Simulation summary

According to MACE-MPA-0 (machine-learned potential), GaHfCo2 (P4/mmm, no. 123) ((001) plane strained biaxially by +3%, remaining dimensions unchanged) has an E_strained − E_unstrained of 22.79 meV per atom and an avg. in-plane stress (+ = tension) of 8.340 GPa.
At the DFT (r2SCAN) level, wurtzite InP (P63mc) (-4.5% biaxial strain in the (10-10) plane, other dimensions held) shows an E_strained − E_unstrained of 58.22 meV per atom and an avg. in-plane stress (+ = tension) of -8.811 GPa.
At the DFT (PBEsol) level, CdAgNaGeSe4 (I-4, no. 82) (+0.5% [100] uniaxial strain) shows an E_strained − E_unstrained of 0.048 meV per atom and a tension-positive uniaxial stress of 0.115 GPa.
According to DFT (r2SCAN), CdBaOSe (P6_3mc, no. 186) ((0001) biaxial strain, ε = -0.75%) has an E_strained − E_unstrained of 0.827 meV per atom and an avg. in-plane stress (+ = tension) of -0.704 GPa.